DFT results

Compound; Functional; Remark; Scatter (standard deviation) over sites of the occupied Kohn-Sham level of H, q = -1 [eV]
interstitial H in amorphous In-Sn oxide (In:Sn = 9:1); HISS; "a learned potential made the glass; leaves out levels buried in the valence band"; 0.25